Crystal, Space group, Case, Functional, Remark, Isotropic ¹⁷⁷Hf hyperfine coupling a [MHz], Axial ¹⁷⁷Hf hyperfine coupling b (A∥ = a + 2b) [MHz]
HfZrO4, Pc, "Al on Zr's site next to Y on Hf's site, polar orthorhombic phase, Hf and Zr in alternate (001) planes, charge -1, spin 1/2, about C1 symmetry, nucleus: Hf with 7 O at 2.01 to 2.29 Å, 3.22 Å from the atom with the most spin", HSE06, this charge is never the stable one; the isotropic part lacks core polarization, -2.25, 0.04